Calculated properties

formula; space group; method; result
ordered In₀.₇₅Al₀.₂₅P₀.₇₅As₀.₂₅; Amm2, no. 38; PBEsol; computed minimum vertical band gap 0.865 eV
Co₂AlSi; Fm3̄m, no. 225; r²SCAN; "lattice constant a 5.570 angstrom; D_calc 6.648 g/cm^3; mean nearest-neighbour (NN) spacing 2.412 angstrom; shortest Co nearest-neighbour distance 2.412 angstrom; longest Co bond length in the first coordination shell 2.412 angstrom"